Computed values

- V_O with added S near the a-HfO2/a-In2O3 interface, 2.4 Å from interface 1 on the amorphous In2O3 side: HSE06 (remark: one site in one model; a metastable level; the glass itself may hold the carrier; includes a wider rearrangement of the stack; this method missed its lab check) transition level above valence band of amorphous In2O3 (+3/+2) 1.41 eV